Simulation summary

* a-Si3N4 with 4.3 NH2/nm² and 4.3 NH/nm², reaction NH2* + HCOOH → O2CH* + NH3, A = 1.16 nm² per cell: optB88-vdW//r²SCAN+rVV10 (remark: r2SCAN+rVV10 missed its lab check on barriers; its edge-sharing tetrahedra may be unusually reactive; one patch of a glass that a learned potential made; the slab has a lower form) ΔE‡ (from the adsorbed state) 0.86 eV, transition-state level, with the zero of energy at the separated reactants -0.16 eV
* clean Ge-terminated Si(001)-(2×1), reaction C (adatom) + Ge (top layer) → C (top layer) + Ge (adatom) (an adatom's exchange into the top layer), A = 2.36 nm² per surface cell: r²SCAN+rVV10 (remark: not checked against measurements) activation barrier 0.78 eV, barrier for the reverse reaction 2.12 eV